Simulation summary

Mg3Al2 (space group Cmmm); DFT (r2SCAN); R(450 nm): 86 %; R(550 nm): 85 %; R(633 nm): 85 %; R(650 nm): 86 %
La2Au4Zn3In (space group P-4m2); DFT (r2SCAN); R(450 nm): 52 %; R(550 nm): 60 %; R(633 nm): 66 %; R(650 nm): 67 %